Simulation summary

According to HSE, rhombohedral NaSe [R3m] (using the NaS cell parameters) has a calculated energy band gap of 1.32 eV.